First-principles data

We ran HSE03 on a neutral Ag_Ga center (4-fold site) in Sr₂Au₄AgGa₃ (C222) (30-atom host supercell) and found that its average DOS within approximately ±0.4 eV of the Fermi level is 0.361 states/eV per atom.
We ran PBEsol+DMFT on Ba₃Ti₂O₆ (101) (I4/mmm) (slab thickness = 3.9 Å) and found that its largest long-lived d-shell local moment in the paramagnetic state is 0.889 Bohr magnetons and its largest instantaneous d-shell magnetic moment is 1.371 Bohr magnetons.
We ran DFT-HSE06 on the (11-20) surface of GaBNP (P3m1) (9.5 Å film) and found that its ionization energy is 5.48 eV.
We ran DFT-r2SCAN on Mg₄ZnSn₃ (110) (P4/mmm) (slab thickness = 11.3 Å) and found that its average DOS within approximately ±0.2 eV of the Fermi level is 0.406 states/eV per atom.
When an Ag_In center (next to 4 Au and 2 Ni) in NiAu₅In₄ (P-1) (1 in every 12 substituted) is calculated with PET-OMat-S (machine-learned potential), the substitutional energy is 0.78 eV.
When TaNbN2 (Imm2) is calculated with DFT-PBEsol, the polycrystalline transverse sound velocity is 4.700 km/s and the Debye characteristic temperature from elastic data is 702.2 K.
When LaY₃S₆ (010) (P2₁/m) (slab thickness = 4.0 Å) is calculated with DFT-HSE06, the calculated bandgap is 3.68 eV.
When a Hf_Y center in MgYAg₆ (C2/m) (1 in every 4 substituted) is calculated with DFT-r2SCAN, the average DOS within approximately ±0.4 eV of the Fermi level is 0.349 states/eV per atom.
We ran PBEsol+SOC on a Pb_Mn center in A-site-ordered perovskite YMn₃Al₄O₁₂ (1 in every 6 substituted) (remark: not the ground state) and found that its maximum site-projected spin moment is 3.666 Bohr magnetons and its maximum absolute local orbital moment is 0.023 Bohr magnetons.
We ran DFT-r2SCAN on a neutral H interstitial in Mn3FeNi12 (Cmmm) (32-atom cell) and found that its largest atomic shift in the host crystal is 0.081 angstrom.
When La₂AgNi₃As₄ (P-4m2) is calculated with PBEsol+DMFT, the largest long-lived d-shell local moment in the paramagnetic state is 0.120 Bohr magnetons, the largest instantaneous d-shell magnetic moment is 0.994 Bohr magnetons and the quasiparticle mass renormalisation is 1.270.
When Ca₂Cu₂Sn (100) (C2/c) (slab thickness = 14.1 Å) is calculated with PET-OMAD-S (machine-learned potential), the E_surf is 0.81 J m⁻².
When Ti₂MoAu (110) (P4/mmm) (slab thickness = 4.5 Å) is calculated with DFT-r2SCAN, the work function φ is 4.22 eV.
When Zr₂TiSe₆ (C2/m) is calculated with rev-vdW-DF2, the calculated bandgap is 0.00 eV.
When ordered YTe₀.₅S₀.₅ (R3m) is calculated with DFT-r2SCAN, the length of lattice vector a is 4.030 angstrom and the cell parameter along the c axis is 21.33 angstrom.
When TaN (tantalum(III) nitride) (I4₁md) is calculated with DFT-r2SCAN, the formation energy is -1.30 eV/atom. In the lab, TaN (phase not stated) shows a formation enthalpy of -242.62 kJ/mol (298 K).